Simulation summary

BAs, In migration by the interstitial mechanism, zinc-blende, charge +1 | RPA+ on r2SCAN's orbitals (remark: In r2SCAN another form that isn't compact lies up to 0.4 eV below the one that the barrier counts from; r2SCAN's gap at that k-point is only 0.18 eV in one structure, and the RPA is unsure at small gaps; r2SCAN's own value at that k-point differs by 0.31 eV from that with the cell's usual sampling, so the defect's levels disperse or its state differs; this method missed its lab check) | migration barrier (at least along [1 0 0]) 2.27 eV
anatase TiO2, vacancy-mediated O self-diffusion, q = +2 | RPA+ on HSE06's orbitals (remark: It builds on HSE06, in which r2SCAN's saddle lies below its minimum, so those structures may not suit this method either; not checked against measurements) | migration barrier (one hop, over the shortest distance, 2.46 Å) 0.04 eV
α-quartz SiO2, As diffusing interstitially, q = +1, unpaired electrons: 2 | r2SCAN (remark: The lowest form's or the saddle's largest moves, in the smaller cell and then in HSE06, add up to over 0.8 Å, so HSE06's value is less sure) | migration barrier (along [0 0 1]) 0.21 eV | upper bound on the migration barrier (in all three dimensions) 1.33 eV
rhombohedral Sb in R-3m, vacancy-mediated Sb self-diffusion, path: the easiest | r2SCAN+rVV10 on a learned potential's paths | migration barrier 0.25 eV
α-quartz GeO2, S diffusing interstitially, q = +2 | HSE06 (remark: this method missed its lab check) | migration barrier (in all three dimensions) 1.28 eV
gallium nitride GaN, Al diffusing interstitially, q = +3 | RPA+ on r2SCAN's orbitals (remark: this method missed its lab check) | migration barrier (within the (0 0 1) plane) 1.32 eV
θ-Al2O3, vacancy-mediated O self-diffusion, q = +2 | CCSD(T) embedded in RPA+ (remark: not checked against measurements) | migration barrier (one hop, over the third shortest distance, 2.70 Å) 2.79 eV
diamond-cubic C, As diffusing interstitially, q = -1 | RPA+ on HSE06's orbitals (remark: The program warned of excitonic_instability at the lowest form or on the highest hop, so an electronic state may not be the lowest; At the highest saddle the closed shell isn't the lowest electronic state; If the spin changes on the way, to 2 unpaired electrons, the barrier in r2SCAN could be as low as 7.31 eV; If the spin changes on the way, to 2 unpaired electrons, the barrier in HSE06 could be as low as 7.57 eV; r2SCAN's value in the smaller cell, where this and the later corrections are taken, differs from the larger cell's by 0.47 eV; HSE06's own value at that k-point differs by 0.75 eV from that with the cell's usual sampling, so the defect's levels disperse or its state differs) | migration barrier (in all three dimensions) 8.17 eV
3C-SiC, Ca diffusing interstitially, q = +2 | RPA+ on HSE06's orbitals (remark: this method missed its lab check) | migration barrier (in all three dimensions) 1.26 eV
thallium tantalum sulfide Tl3TaS4 in I-43m, S diffusing interstitially, path: the easiest | HSE06 on a learned potential's paths | migration barrier 0.50 eV
polar orthorhombic HfO2, B diffusing interstitially, q = +3 | HSE06 (remark: this method missed its lab check) | migration barrier (along [0 0 1]) 0.68 eV
Si, Zn migration by the interstitial mechanism, diamond-cubic, charge +2 | r2SCAN | migration barrier (in all three dimensions) 0.36 eV
iron silicide Fe11Si5 in Pm-3m, vacancy-mediated Fe self-diffusion, path: the easiest | r2SCAN on a learned potential's paths | migration barrier 0.71 eV
tetragonal ZrO2, F diffusing interstitially, q = -1 | r2SCAN (remark: With this defect the whole of the smaller supercell can distort from the tetragonal structure, and fall in r2SCAN by 0.4 eV; this method missed its lab check) | migration barrier (in all three dimensions) 1.34 eV
bulk 2H-MoS2, Hf diffusing interstitially, q = 0 | r2SCAN (remark: In r2SCAN a form with the displaced host atom further from the guest, or the host further rearranged, lies up to 0.3 eV below the lowest compact form; If the spin changes on the way, to 2 unpaired electrons, the barrier in r2SCAN could be as low as 1.14 eV) | migration barrier (within the (0 0 1) plane) 1.25 eV | upper bound on the migration barrier (in all three dimensions) 2.42 eV
bixbyite In2O3, Co diffusing interstitially, q = +3 | HSE06 (remark: At the highest saddle the closed shell isn't the lowest electronic state; If the spin changes on the way, to 2 unpaired electrons, the barrier in r2SCAN in the smaller cell could be as low as 1.27 eV; If the spin changes on the way, to 4 unpaired electrons, the barrier in r2SCAN could be as low as 1.04 eV; If the spin changes on the way, to 4 unpaired electrons, the barrier in HSE06 could be as low as 0.83 eV) | migration barrier (in all three dimensions) 1.81 eV